Co₂Si (space group Pnma, No. 62), random substitution of cobalt by silicon, 6.2 per 100 lattice sites, i.e. 9% of the Co sublattice, ferromagnetic initialization
functional: PBEsol
minimum interatomic distance r_min for Si-Si pairs: 2.34 Å
closest Si···Co contact: 2.17 Å
minimum interatomic distance r_min for Co-Co pairs: 2.39 Å